Computed values

| compound | symmetry | case | method | remark | result | measured |
|---|---|---|---|---|---|---|
| trigonal Ti2ZrSe5Te | No. 156 | -1.5% biaxial strain in the (0001) plane | optPBE-vdW | - | volume 24.6 Å³/atom | - |
| tetragonal Pt4Ni5 | No. 139 | - | r2SCAN meta-GGA | doubtful: it includes the strain energy of another functional's geometry | formation energy -0.09 eV/atom | - |
| TaNbSn4 | I422 | +3% biaxial strain in the (110) plane | HSE12s | - | density of states within about 0.2 eV of the Fermi level 0.485 states/eV per atom; energy relative to the unstrained cell 26.72 meV/atom; mean in-plane stress, positive in tension 6.097 GPa | - |
| orthorhombic InAl5P6 | No. 21 | - | r2SCAN meta-GGA | - | lattice constant a 5.541 Å; lattice constant b 16.61 Å; lattice constant c 5.540 Å; density 2.837 g/cm³; mean distance to the nearest neighbour 2.384 Å; shortest distance from P to its first shell of neighbours 2.366 Å | - |
| monoclinic ordered CdSn0.5Ge0.5As2 | No. 5 | - | r2SCAN meta-GGA | - | volume 26.8 Å³/atom | - |
| orthorhombic Mg3YLu2Co2Au | No. 38 | - | DFT-LDA | - | density of states within about 0.2 eV of the Fermi level 0.776 states/eV per atom | - |
| rhombohedral Sn4Ge5Si5 | No. 160 | +1% biaxial strain in the (0001) plane | GGA-PBEsol | - | volume 25.3 Å³/atom | - |
| tetragonal EuPd2Si2 | No. 129 | - | MS-B86bl | - | volume 17.7 Å³/atom | - |
| trigonal Nb3Si5C8 | No. 156 | - | HSE06 hybrid DFT | - | calculated band gap 0.00 eV | - |
| cubic SnFe3 | No. 221 | - | PBEsol+DMFT | - | largest lasting moment of a d shell in the paramagnet 1.764 μB; largest instantaneous moment of a d shell 2.296 μB; mass enhancement of the quasiparticles 4.715 | - |
| Gd2S3-type Sc2O3 | - | - | GW (G₀W₀@r2SCAN) | - | calculated smallest direct gap 4.290 eV | Sc2O3 (Ia-3): band gap 5.7 eV |
| monoclinic P2OS2 | No. 12 | - | r2SCAN+D4 | - | mean electron effective mass 0.44 m_e | - |
| ZnAs2F12 | P-1 | at 1.5 GPa | r2SCAN+D3(BJ) | - | mean electron effective mass 0.74 m_e | - |
| SiTe3 | P4/mmm | - | DFT-LDA | doubtful | density of states within about 0.2 eV of the Fermi level 0.477 states/eV per atom; mean Fermi velocity 9.552 10⁵ m/s | - |
| orthorhombic HgScAu | No. 63 | - | r2SCAN meta-GGA | - | volume 19.8 Å³/atom | - |
| HgGaCl4 | P-1 | at 1 GPa | PET-MAD-S 1.6+D3(BJ) (machine-learned potential) | - | volume 25.2 Å³/atom | - |
| MnNi2Al3 | P4/mmm | - | MACE-MPA-0 (machine-learned potential) | - | volume 12.4 Å³/atom | - |
| Ag9InSn2 | P-6m2 | +3% biaxial strain in the (0001) plane, other dimensions held | GGA-PBEsol | - | density of states within about 0.4 eV of the Fermi level 0.314 states/eV per atom; mean in-plane stress, positive in tension 5.084 GPa | - |
| tetragonal Ca4ZnO5 | No. 79 | +1.5% biaxial strain in the (001) plane | GGA-PBEsol | - | energy relative to the unstrained cell 4.143 meV/atom; mean in-plane stress, positive in tension 3.582 GPa | - |
| tetragonal Ta2TiWCo8 | No. 115 | at 4 GPa | r2SCAN meta-GGA | - | lattice constant a 4.721 Å; lattice constant c 6.669 Å; density 11.90 g/cm³; mean distance to the nearest neighbour 2.478 Å; shortest distance from Co to its first shell of neighbours 2.347 Å; longest distance from Co to its first shell of neighbours 2.373 Å | - |
| orthorhombic PtPdSi | No. 38 | +1.5% uniaxial strain along [100] | GGA-PBEsol | - | calculated band gap 0.00 eV | - |
| hexagonal VW3Se6Te2 | No. 187 | - | rev-vdW-DF2 | - | spin polarisation near the Fermi level -20.29 %; largest spin moment on one atom 0.758 μB | - |
| GdInS2 | R-3m | - | r2SCAN meta-GGA | - | volume 26.3 Å³/atom | - |
| orthorhombic KTlCdSiS4 | No. 23 | - | PET-OMat-S+D3(BJ) (machine-learned potential) | without LO-TO splitting | highest zone-center phonon frequency 482 cm-1 | - |
| Co3PtSe4S4 | C2/m | - | r2SCAN+rVV10 | - | mean distance from the Pt site to its 6 nearest neighbours 2.411 Å | - |
| monoclinic HfTaSe4 | No. 12 | - | r2SCAN+rVV10 | - | volume 23.6 Å³/atom | - |
| orthorhombic Pd3Co2 | No. 65 | - | HSE06 hybrid DFT | - | density of states within about 0.2 eV of the Fermi level 0.318 states/eV per atom; spin polarisation near the Fermi level -27.31 %; largest spin moment on one atom 2.495 μB | - |
| tetragonal FePt2Ag | No. 123 | - | GGA-PBEsol | - | net magnetic moment 0.87 μB/atom | - |
| rhombohedral In2Ga2BAs5 | No. 160 | - | GGA-PBEsol | - | density of states within about 0.2 eV of the Fermi level 0.043 states/eV per atom | - |
| cubic Mn3Se4 | No. 227 | - | optB86b-vdW | not the ground state; doubtful: it includes the strain energy of another functional's geometry | formation energy -0.33 eV/atom | - |
| TaSn3S8 | P-3m1 | -0.5% biaxial strain in the (0001) plane | r2SCAN+D3(BJ) | - | lattice constant a 3.569 Å; lattice constant c 23.81 Å; density 5.018 g/cm³; mean distance to the nearest neighbour 2.535 Å; shortest distance from Ta to its first shell of neighbours 2.507 Å; longest distance from Ta to its first shell of neighbours 2.507 Å | - |
| orthorhombic TaV3Ir2Co4 | No. 26 | - | r2SCAN meta-GGA | - | calculated band gap 0.00 eV | - |